Simulation summary

AlB2P2Sb (space group P3m1), on the lattice of GaB2P2Sb; DFT-HSE06; computed Eg^dir: 1.327 eV
Ba3Sr3As2PBr3 (space group Cm, no. 8); N12-SX; computed Eg^dir: 2.136 eV